slab model of the tetragonal Hf₀.₅Zr₀.₅O₂ (001) surface (P42/nmc, free-standing, 6 cation layers), indexed with a = 3.6 Å, b = 3.6 Å, c = 5.2 Å, alternating Hf/Zr planes, +1.5% in-plane biaxial strain, unpassivated
functional: r2SCAN+rVV10
remark: not checked against measurements; it may have no barrier to the lower form; only metastable
surface stress along the 5.14 Å cell edge (tensile positive): -2.27 N/m
surface stress component perpendicular to the 5.14 Å axis (positive in tension): -2.25 N/m
unsigned shear surface stress along the cell's 5.14 Å side: 3.34 N/m